Relaxed structures from a DFT study of a free-standing (0001) film of 6 cation layers cut from hexagonal (P-3m1) La2O3; indexed on a 3.9 × 3.9 × 6.1 Å cell, 2×2 cell, bare, doped with 1 Hf for La and 1 N for O per 53 Å² cell

They can include metastable forms, forms that only their symmetry keeps from distorting, and reference structures, such as a clean host or a free molecule. Many lattices were held, and may come from another functional. Learned potentials proposed many of the starting structures, and made any amorphous part.

A film (1 Hf, 23 La, 1 N and 35 O atoms), relaxed in r2SCAN+rVV10:
60
Lattice="7.8549 0 0 3.9274 6.8025 0 0 0 30.7" pbc="T T F"
O 2.174 1.34 6.995
O 6.102 1.339 7.008
O 4.137 4.738 6.983
O 8.067 4.738 6.988
La 4.137 2.476 7.599
La 8.069 2.475 7.6
La 6.103 5.871 7.595
La 10.032 5.868 7.598
O 0.216 0.194 9.107
O 4.131 0.197 9.11
O 2.176 3.61 9.097
O 6.1 3.617 9.103
La 2.175 1.333 10.586
La 6.101 1.335 10.582
La 4.14 4.741 10.587
La 8.063 4.741 10.587
O 4.139 2.47 11.24
O 8.064 2.47 11.238
O 10.029 5.873 11.244
O 6.102 5.872 11.253
O 2.174 1.338 13.026
O 6.101 1.336 13.022
O 4.136 4.736 13.028
O 8.066 4.737 13.028
La 4.139 2.469 13.681
La 8.064 2.469 13.682
La 6.101 5.871 13.688
La 10.029 5.872 13.683
O 0.208 0.2 15.173
O 4.137 0.202 15.179
O 2.173 3.602 15.184
O 6.099 3.6 15.174
La 2.173 1.336 16.672
La 6.096 1.331 16.669
La 4.13 4.731 16.668
La 8.066 4.733 16.671
O 4.138 2.468 17.337
O 8.059 2.464 17.334
O 6.095 5.865 17.334
O 10.03 5.868 17.336
O 2.182 1.335 19.093
O 6.085 1.324 19.097
O 4.124 4.727 19.103
O 8.071 4.741 19.092
La 4.139 2.466 19.777
La 8.056 2.462 19.771
La 6.095 5.864 19.756
La 10.028 5.87 19.777
O 0.213 0.229 21.148
O 6.128 3.589 21.148
O 4.119 0.188 21.213
O 2.135 3.578 21.204
Hf 2.201 3.615 23.134
La 0.195 0.183 23.276
La 4.124 0.191 23.323
La 6.08 3.597 23.276
O 2.2 1.645 23.65
N 3.912 4.603 23.586
O 8.349 4.598 23.65
O 6.058 1.308 23.717

A film (1 Hf, 23 La, 1 N and 35 O atoms), relaxed in r2SCAN+rVV10:
60
Lattice="7.8549 0 0 3.9274 6.8025 0 0 0 30.9" pbc="T T F"
O 2.208 1.315 7.025
O 6.138 1.316 7.012
O 4.175 4.715 7.006
O 8.1 4.714 7.015
La 8.098 2.448 7.62
La 4.175 2.451 7.619
La 6.136 5.846 7.619
La 10.066 5.849 7.617
O 0.24 0.172 9.125
O 4.179 0.175 9.128
O 2.218 3.589 9.125
O 6.133 3.582 9.12
La 2.21 1.313 10.601
La 6.138 1.312 10.607
La 4.171 4.715 10.609
La 8.101 4.716 10.602
O 4.174 2.449 11.264
O 8.103 2.447 11.257
O 6.134 5.847 11.262
O 10.067 5.846 11.27
O 2.215 1.308 13.034
O 6.133 1.31 13.043
O 8.098 4.721 13.036
O 4.175 4.714 13.07
La 4.171 2.438 13.7
La 8.105 2.448 13.71
La 10.056 5.848 13.702
La 6.145 5.853 13.7
O 0.249 0.205 15.194
O 4.181 0.182 15.207
O 2.18 3.562 15.184
O 6.159 3.567 15.195
La 4.192 4.722 16.611
La 2.211 1.304 16.722
La 6.12 1.302 16.689
La 8.097 4.717 16.722
O 4.172 2.477 17.326
O 6.128 5.839 17.321
O 10.093 5.829 17.324
O 8.084 2.435 17.409
O 6.021 1.243 19.119
O 4.165 4.706 19.054
O 2.289 1.295 19.16
O 8.129 4.788 19.16
La 8.073 2.428 19.798
La 4.183 2.535 19.753
La 10.149 5.808 19.753
La 6.085 5.814 19.861
O 0.185 0.211 20.947
O 6.137 3.506 20.948
O 2.176 3.557 21.282
O 6.676 6.155 22.341
La 0.525 0.215 23.108
La 6.311 3.799 23.108
Hf 2.416 3.695 23.236
O 6.151 1.316 23.396
N 4.142 4.692 23.552
La 4.247 0.217 23.794
O 2.447 1.797 23.894
O 8.642 4.67 23.892

A film (1 Hf, 23 La, 1 N and 35 O atoms), relaxed in r2SCAN+rVV10:
60
Lattice="7.8549 0 0 3.9274 6.8025 0 0 0 30.6" pbc="T T F"
O 1.975 1.128 7.049
O 3.944 4.526 6.993
O 5.915 1.126 7.061
O 7.874 4.518 7.065
La 3.944 2.272 7.641
La 5.896 5.654 7.641
La 9.852 5.65 7.643
La 7.875 2.254 7.658
O 2.02 3.404 9.143
O 5.871 3.412 9.148
O 3.951 6.756 9.141
O 7.865 6.797 9.173
La 1.99 1.119 10.629
La 5.901 1.12 10.62
La 7.872 4.536 10.62
La 3.946 4.522 10.656
O 7.875 2.258 11.246
O 3.945 2.254 11.308
O 5.91 5.661 11.306
O 9.836 5.659 11.295
O 5.914 1.128 13.045
O 7.87 4.522 13.045
O 1.979 1.125 13.073
O 3.949 4.522 13.128
La 3.954 2.232 13.735
La 7.866 2.263 13.712
La 5.934 5.664 13.734
La 9.815 5.671 13.736
O 7.897 6.782 15.148
O 7.848 0.037 15.246
O 5.958 3.364 15.237
O 9.779 3.387 15.247
La 3.954 4.521 16.641
La 1.946 1.144 16.694
La 5.934 1.138 16.753
La 7.872 4.49 16.754
O 3.945 2.227 17.315
O 5.938 5.674 17.315
O 7.857 2.263 17.442
O 9.819 5.666 17.371
O 3.981 4.506 18.969
O 1.937 1.151 19.128
O 5.939 1.17 19.337
O 7.847 4.47 19.341
La 3.893 2.297 19.779
La 9.92 5.61 19.783
La 5.851 5.686 19.778
La 7.928 2.221 19.981
O 2.308 3.6 21.216
O 3.933 6.407 21.214
N 3.652 0.158 21.523
O 5.72 3.492 21.602
La 5.716 1.138 22.729
O 8.237 2.046 22.709
La 7.768 4.677 22.724
Hf 2.216 0.984 22.806
La 3.843 4.584 22.824
O 9.686 5.743 23.4
O 3.677 2.086 23.607
O 5.922 5.97 23.605

A film (1 Hf, 23 La, 1 N and 35 O atoms), relaxed in r2SCAN+rVV10:
60
Lattice="7.8549 0 0 3.9274 6.8025 0 0 0 30.8" pbc="T T F"
O 1.947 1.12 6.975
O 5.884 1.116 7.026
O 3.911 4.534 7.032
O 7.848 4.528 7.091
La 7.855 2.238 7.635
La 3.907 2.251 7.618
La 5.869 5.678 7.637
La 9.819 5.667 7.649
O 0.014 0.008 9.11
O 3.89 0.042 9.14
O 1.98 3.34 9.144
O 5.848 3.372 9.165
La 1.962 1.132 10.644
La 5.866 1.138 10.619
La 3.922 4.506 10.619
La 7.836 4.519 10.599
O 9.806 5.657 11.232
O 3.918 2.259 11.327
O 7.839 2.259 11.277
O 5.88 5.656 11.273
O 7.848 4.528 13.02
O 1.953 1.126 13.108
O 5.877 1.118 13.059
O 3.911 4.526 13.06
La 7.826 2.27 13.714
La 5.884 5.641 13.708
La 9.802 5.655 13.692
La 3.934 2.266 13.76
O 5.934 3.43 15.13
O 9.757 3.44 15.208
O 7.865 6.725 15.207
O 11.731 6.774 15.302
La 7.847 4.534 16.605
La 1.949 1.127 16.702
La 5.885 1.06 16.785
La 3.881 4.559 16.758
O 3.945 2.268 17.246
O 7.817 2.331 17.412
O 5.941 5.621 17.414
O 9.704 5.593 17.478
O 1.97 1.155 19.024
O 3.899 4.574 19.133
O 5.9 1.062 19.206
La 7.869 2.197 19.834
La 3.927 2.266 19.834
La 5.804 5.749 19.851
O 7.864 4.559 20.051
La 9.936 5.673 20.1
O 0.206 0.224 21.091
O 2.401 3.149 21.466
O 3.72 0.262 21.624
N 5.45 3.314 21.581
La 7.5 4.519 22.623
O 10.069 5.54 22.748
Hf 3.92 4.145 22.751
La 1.871 1.143 22.904
La 5.733 1.192 22.904
O 7.741 2.333 23.301
O 5.468 5.487 23.358
O 3.845 2.485 23.825

A film (1 Hf, 23 La, 1 N and 35 O atoms), relaxed in r2SCAN+rVV10:
60
Lattice="7.8549 0 0 3.9274 6.8025 0 0 0 30.4" pbc="T T F"
O 1.961 1.141 7.029
O 5.899 1.141 7.03
O 3.93 4.539 6.977
O 7.857 4.533 7.03
La 3.93 2.284 7.618
La 7.858 2.271 7.63
La 5.883 5.666 7.618
La 9.832 5.667 7.618
O 3.929 0.004 9.144
O 1.995 3.42 9.121
O 5.864 3.421 9.121
O 3.93 6.774 9.121
La 1.973 1.134 10.601
La 5.887 1.134 10.601
La 3.93 4.538 10.629
La 7.857 4.546 10.601
O 7.858 2.271 11.23
O 3.93 2.27 11.278
O 5.895 5.672 11.277
O 9.82 5.672 11.277
O 1.964 1.138 13.033
O 5.896 1.138 13.033
O 7.857 4.535 13.033
O 3.93 4.538 13.098
La 3.931 2.248 13.71
La 7.857 2.27 13.696
La 5.913 5.683 13.71
La 9.802 5.682 13.71
O 3.93 0.002 15.137
O 7.853 0.051 15.218
O 5.938 3.383 15.217
O 9.781 3.377 15.217
La 3.929 4.538 16.615
La 5.917 1.14 16.714
La 1.951 1.155 16.714
La 7.848 4.515 16.714
O 3.94 2.235 17.317
O 5.918 5.696 17.317
O 9.786 5.68 17.318
O 7.857 2.27 17.411
O 3.929 4.537 18.918
O 5.949 1.146 19.264
O 1.929 1.179 19.264
O 7.838 4.484 19.265
La 3.955 2.347 19.784
La 9.876 5.611 19.785
La 5.814 5.653 19.785
La 7.857 2.269 19.893
O 2.434 3.597 21.29
O 5.489 3.709 21.289
O 3.867 6.301 21.289
N 3.93 0.003 21.644
O 7.856 2.27 22.537
Hf 3.931 4.537 22.603
La 5.841 0.963 22.785
La 2.143 1.181 22.784
La 7.733 4.669 22.785
O 3.97 2.559 23.423
O 10.052 5.493 23.421
O 5.625 5.558 23.422

A film (1 Hf, 23 La, 1 N and 35 O atoms), relaxed in r2SCAN+rVV10:
60
Lattice="7.8549 0 0 3.9274 6.8025 0 0 0 31.1" pbc="T T F"
O 1.64 1.337 7.001
O 5.558 1.337 7.001
O 3.599 4.736 7.038
O 7.527 4.742 6.977
La 3.6 2.462 7.616
La 7.528 2.476 7.594
La 5.576 5.873 7.611
La 9.479 5.873 7.612
O 3.599 0.189 9.094
O 7.527 0.225 9.128
O 5.594 3.602 9.117
O 9.459 3.601 9.117
La 1.621 1.343 10.591
La 5.578 1.343 10.591
La 3.6 4.742 10.59
La 7.527 4.725 10.606
O 3.6 2.475 11.228
O 5.56 5.87 11.249
O 9.495 5.87 11.248
O 7.527 2.471 11.284
O 1.641 1.335 13.023
O 5.558 1.335 13.023
O 3.6 4.737 13.043
O 7.527 4.744 13.055
La 3.6 2.456 13.672
La 7.527 2.457 13.744
La 5.567 5.886 13.678
La 9.488 5.886 13.678
O 7.527 0.176 15.129
O 5.532 3.602 15.166
O 9.522 3.602 15.166
O 3.6 0.237 15.289
La 3.6 4.746 16.442
La 7.527 4.724 16.733
La 1.66 1.348 16.8
La 5.54 1.348 16.8
O 7.528 2.451 17.257
O 5.445 5.794 17.434
O 9.61 5.794 17.434
O 3.6 2.679 17.518
O 7.527 4.682 19.047
O 1.652 1.335 19.116
O 5.549 1.335 19.115
La 7.528 2.46 19.944
La 5.701 5.879 19.89
La 9.354 5.879 19.89
La 3.6 2.365 19.985
O 11.455 6.727 20.677
O 5.408 3.719 20.922
O 9.649 3.72 20.922
O 3.6 0.151 21.032
Hf 7.528 0.166 22.609
N 7.528 2.145 22.635
O 5.293 6.076 23.074
O 9.763 6.076 23.074
La 5.674 3.608 23.221
La 9.382 3.609 23.221
La 3.6 0.064 23.386
O 3.6 2.422 23.62
O 7.528 4.677 24.123

A film (1 Hf, 23 La, 1 N and 35 O atoms), relaxed in r2SCAN+rVV10:
60
Lattice="7.8549 0 0 3.9274 6.8025 0 0 0 30.9" pbc="T T F"
O 5.885 1.12 7.026
O 3.933 4.502 7.025
O 7.838 4.502 7.023
O 1.958 1.108 7.202
La 9.813 5.642 7.643
La 3.955 2.261 7.678
La 7.815 2.26 7.678
La 5.887 5.603 7.677
O 5.886 3.376 9.099
O 9.813 3.467 9.196
O 7.928 6.727 9.196
O 11.696 6.73 9.197
La 1.957 1.107 10.581
La 5.886 1.069 10.675
La 3.889 4.527 10.675
La 7.88 4.528 10.675
O 3.932 2.246 11.272
O 7.839 2.247 11.273
O 5.885 5.63 11.274
O 9.813 5.642 11.393
O 1.958 1.108 12.932
O 5.886 1.084 13.175
O 3.901 4.52 13.175
O 7.869 4.521 13.176
La 3.878 2.215 13.724
La 7.894 2.216 13.725
La 5.885 5.694 13.725
La 9.813 5.642 13.867
O 0.252 0.121 15.223
O 3.665 0.124 15.224
O 1.958 3.079 15.223
O 5.886 3.375 15.435
O 9.813 5.644 16.511
La 1.958 1.108 16.667
La 5.885 1.134 16.782
La 3.944 4.498 16.782
La 7.827 4.496 16.782
O 3.909 2.235 17.58
O 7.862 2.235 17.58
O 5.886 5.658 17.58
O 5.885 0.725 19.151
O 3.589 4.704 19.151
O 8.183 4.702 19.151
La 4.015 2.297 19.935
La 7.755 2.296 19.935
La 5.886 5.536 19.934
Hf 9.813 5.644 20.108
O 1.958 1.109 20.277
N 5.885 3.377 20.986
O 9.813 3.929 21.407
O 8.326 6.502 21.407
O 11.299 6.502 21.407
La 1.957 1.109 22.706
La 5.885 0.994 22.94
La 3.821 4.568 22.941
La 7.949 4.569 22.94
O 3.879 2.218 23.261
O 7.89 2.219 23.262
O 5.885 5.692 23.261
O 9.813 5.644 23.877

A film (1 Hf, 23 La, 1 N and 35 O atoms), relaxed in r2SCAN+rVV10:
60
Lattice="7.8549 0 0 3.9274 6.8025 0 0 0 30.6" pbc="T T F"
O 1.979 1.102 7.041
O 5.907 1.105 7.002
O 3.947 4.495 6.976
O 7.868 4.495 6.977
La 3.951 2.243 7.607
La 7.864 2.243 7.607
La 5.907 5.619 7.602
La 9.836 5.627 7.595
O 1.981 3.405 9.107
O 5.908 3.382 9.09
O 3.925 6.739 9.117
O 7.889 6.741 9.118
La 1.981 1.097 10.565
La 5.907 1.091 10.584
La 3.939 4.506 10.601
La 7.876 4.506 10.601
O 3.944 2.234 11.227
O 7.872 2.233 11.226
O 5.908 5.633 11.249
O 9.835 5.633 11.279
O 1.981 1.098 12.975
O 5.908 1.099 13.016
O 3.944 4.503 13.064
O 7.872 4.503 13.064
La 3.932 2.212 13.684
La 7.885 2.211 13.684
La 5.909 5.664 13.682
La 9.836 5.654 13.695
O 0.062 0.011 15.16
O 3.9 0.011 15.16
O 1.981 3.33 15.173
O 5.908 3.304 15.218
La 3.913 4.486 16.589
La 7.904 4.486 16.589
La 5.908 1.171 16.722
La 1.981 1.059 16.77
O 9.836 5.672 17.216
O 5.909 5.569 17.288
O 3.881 2.253 17.387
O 7.937 2.253 17.387
O 4.075 4.615 18.964
O 7.742 4.616 18.964
O 5.908 1.234 19.142
Hf 5.909 5.455 19.396
N 1.981 0.728 19.482
La 9.837 5.675 19.718
La 3.923 2.312 19.82
La 7.894 2.312 19.819
O 9.835 3.556 20.921
O 5.909 4.024 20.941
O 8.205 6.522 21.392
O 11.469 6.522 21.392
La 1.981 0.917 22.338
La 3.964 4.545 22.703
La 7.854 4.545 22.702
La 5.909 0.806 22.829
O 3.957 2.19 22.773
O 7.862 2.189 22.775
O 5.909 5.711 23.408
O 9.836 5.455 23.624

A film (1 Hf, 23 La, 1 N and 35 O atoms), relaxed in r2SCAN+rVV10:
60
Lattice="7.8549 0 0 3.9274 6.8025 0 0 0 30.9" pbc="T T F"
O 1.963 1.145 7.01
O 3.915 4.526 7.008
O 7.864 4.527 6.999
O 5.889 1.132 7.18
La 5.892 5.665 7.624
La 3.894 2.285 7.663
La 7.887 2.287 7.659
La 9.816 5.627 7.658
O 9.812 3.403 9.082
O 5.894 3.491 9.176
O 4.004 6.754 9.182
O 7.777 6.75 9.178
La 5.892 1.13 10.565
La 1.961 1.094 10.658
La 3.958 4.553 10.658
La 7.824 4.551 10.659
O 3.916 2.271 11.251
O 7.864 2.27 11.26
O 9.819 5.655 11.261
O 5.891 5.666 11.378
O 5.89 1.132 12.918
O 1.962 1.107 13.157
O 3.947 4.545 13.158
O 7.834 4.544 13.159
La 3.97 2.239 13.704
La 7.81 2.24 13.712
La 9.818 5.717 13.713
La 5.892 5.665 13.85
O 7.602 0.142 15.199
O 4.174 0.152 15.212
O 5.883 3.107 15.212
O 1.974 3.392 15.417
O 5.891 5.666 16.519
La 5.889 1.132 16.657
La 1.979 1.155 16.749
La 3.912 4.51 16.749
La 7.871 4.52 16.793
O 7.848 2.238 17.556
O 3.946 2.255 17.564
O 9.835 5.685 17.555
O 1.988 0.803 19.128
O 4.221 4.677 19.127
O 7.594 4.68 19.139
La 3.848 2.314 19.909
La 7.934 2.291 19.879
La 9.829 5.584 19.878
O 5.857 1.15 20.049
Hf 5.805 5.715 20.148
O 9.796 3.411 20.952
O 5.907 3.946 21.367
O 7.389 6.507 21.368
N 4.337 6.564 21.396
La 5.971 1.084 22.604
La 1.95 0.98 22.927
La 4.049 4.618 22.927
La 7.728 4.604 22.921
O 3.992 2.226 22.988
O 7.823 2.273 23.25
O 9.794 5.688 23.25
O 5.907 5.656 23.901

A film (1 Hf, 23 La, 1 N and 35 O atoms), relaxed in r2SCAN+rVV10:
60
Lattice="7.8549 0 0 3.9274 6.8025 0 0 0 30.4" pbc="T T F"
O 5.95 1.2 7.01
O 3.994 4.588 7.007
O 7.892 4.58 7.057
O 2.007 1.183 7.171
La 9.881 5.727 7.636
La 4.007 2.337 7.677
La 7.874 2.327 7.669
La 5.932 5.69 7.668
O 5.907 3.435 9.115
O 4.07 0.035 9.183
O 7.838 0.012 9.183
O 2.047 3.544 9.182
La 1.986 1.169 10.6
La 7.95 4.614 10.618
La 5.946 1.174 10.68
La 3.969 4.597 10.68
O 3.955 2.306 11.29
O 7.897 2.34 11.253
O 5.955 5.703 11.256
O 9.903 5.74 11.392
O 1.948 1.148 12.987
O 7.949 4.612 13.024
O 5.962 1.203 13.198
O 4.002 4.596 13.199
La 3.872 2.258 13.688
La 7.934 2.385 13.758
La 6.013 5.712 13.759
La 9.849 5.709 13.8
O 3.813 0.221 15.112
O 2.077 3.225 15.112
O 0.039 0.046 15.408
O 6.398 3.715 15.388
La 5.858 1.06 16.656
La 1.973 1.161 16.673
La 3.827 4.577 16.656
Hf 7.674 4.453 16.992
N 9.474 5.492 17.166
O 3.967 2.313 17.331
O 7.857 2.435 17.38
O 6.018 5.62 17.378
O 1.931 1.137 19.129
O 5.883 1.088 19.062
O 7.696 4.466 19.096
O 3.864 4.585 19.061
La 3.919 2.284 19.724
La 9.699 5.622 19.664
La 7.808 2.221 19.8
La 5.808 5.684 19.799
O 5.784 3.362 21.211
O 9.755 3.426 21.227
O 7.825 6.767 21.228
O 11.725 6.79 21.25
La 1.904 1.121 22.741
La 5.82 1.102 22.728
La 3.846 4.522 22.728
La 7.811 4.532 22.748
O 3.857 2.248 23.34
O 7.794 2.256 23.313
O 5.833 5.653 23.315
O 9.755 5.653 23.393

A film (1 Hf, 23 La, 1 N and 35 O atoms), relaxed in r2SCAN+rVV10:
60
Lattice="7.8549 0 0 3.9274 6.8025 0 0 0 30.6" pbc="T T F"
O 5.883 1.143 7.023
O 1.956 1.136 7.126
O 3.926 4.549 7.126
O 7.84 4.549 7.126
La 3.939 2.266 7.689
La 7.828 2.266 7.689
La 5.884 5.678 7.747
La 9.811 5.7 7.689
O 3.971 0.04 9.189
O 7.796 0.039 9.189
O 5.883 3.352 9.189
O 9.811 3.411 9.265
La 5.884 1.143 10.678
La 1.956 1.176 10.693
La 3.892 4.528 10.693
La 7.876 4.528 10.693
O 5.884 5.678 11.279
O 3.932 2.271 11.367
O 7.837 2.27 11.367
O 9.812 5.691 11.367
O 1.957 1.201 13.126
O 3.871 4.516 13.126
O 7.897 4.516 13.126
O 5.884 1.143 13.156
La 5.885 5.678 13.725
La 3.947 2.262 13.81
La 7.822 2.261 13.81
La 9.812 5.708 13.81
O 5.884 3.586 15.218
O 4.074 6.725 15.217
O 7.695 6.725 15.217
O 9.812 3.412 15.424
La 1.957 1.105 16.658
La 3.954 4.566 16.658
La 7.814 4.566 16.658
Hf 5.884 1.146 17.248
O 4.135 2.154 17.284
O 7.633 2.154 17.283
O 9.812 5.93 17.282
O 5.884 5.68 17.414
O 1.957 1.208 19.066
O 3.865 4.515 19.066
O 7.903 4.515 19.065
N 5.884 1.146 19.236
La 3.881 2.302 19.833
La 7.888 2.302 19.833
La 9.812 5.635 19.832
La 5.885 5.68 19.784
O 9.811 3.414 21.262
O 5.885 3.576 21.315
O 4.062 6.733 21.315
O 7.706 6.731 21.314
La 5.884 1.146 22.706
La 1.956 1.096 22.83
La 3.961 4.571 22.83
La 7.805 4.571 22.83
O 3.951 2.261 23.335
O 7.818 2.261 23.336
O 9.812 5.716 23.336
O 5.884 5.68 23.577

A film (1 Hf, 23 La, 1 N and 35 O atoms), relaxed in r2SCAN+rVV10:
60
Lattice="7.8549 0 0 3.9274 6.8025 0 0 0 30.4" pbc="T T F"
O 2.017 1.161 7.026
O 7.905 4.555 6.976
O 5.917 1.148 7.14
O 3.954 4.541 7.094
La 5.953 5.686 7.641
La 3.944 2.28 7.682
La 7.914 2.306 7.663
La 9.832 5.662 7.658
O 9.788 3.407 9.131
O 0.105 0.025 9.2
O 5.994 3.492 9.168
O 7.851 6.759 9.16
La 5.923 1.128 10.608
La 4 4.578 10.605
La 1.993 1.143 10.677
La 7.894 4.556 10.683
O 3.97 2.297 11.224
O 7.866 2.275 11.323
O 9.874 5.673 11.27
O 5.955 5.696 11.369
O 5.882 1.106 13.022
O 3.984 4.566 13.005
O 2.013 1.178 13.15
O 7.934 4.56 13.203
La 7.8 2.234 13.706
La 3.994 2.342 13.735
La 5.897 5.669 13.778
La 9.936 5.674 13.765
O 7.829 0.103 15.089
O 5.932 3.289 15.077
O 3.887 0.045 15.386
O 2.392 3.561 15.377
La 1.952 1.109 16.604
La 7.844 4.572 16.628
La 5.878 1.122 16.681
Hf 3.719 4.461 16.922
O 5.544 5.488 17.13
O 7.879 2.292 17.271
N 9.936 5.599 17.322
O 3.907 2.427 17.356
O 1.953 1.062 18.976
O 3.86 4.458 19.037
O 7.758 4.555 19.017
O 5.856 1.149 19.168
La 7.866 2.272 19.687
La 5.797 5.629 19.689
La 9.765 5.638 19.696
La 3.855 2.225 19.769
O 9.736 3.318 21.121
O 5.833 3.486 21.225
O 3.99 6.744 21.2
O 7.694 6.752 21.218
La 5.844 1.112 22.647
La 1.905 1.076 22.725
La 3.911 4.527 22.726
La 7.766 4.526 22.694
O 9.769 5.658 23.24
O 3.894 2.24 23.257
O 7.776 2.237 23.276
O 5.836 5.637 23.424
